The (0001) surface of Sc2O2S in P63/mmc (ending in O over Sc) was studied in r2SCAN, where its out-of-plane displacement of outer oxygen atoms (positive away from the slab centre) equals 0.04 angstrom.

Within r2SCAN, a (100) slab of SrLa2O4 in Fd-3m (terminated by a half-occupied layer of Sr, with 2 O beneath, from the bulk band edges) is found to have a valence band maximum below the vacuum level of 4.7 eV.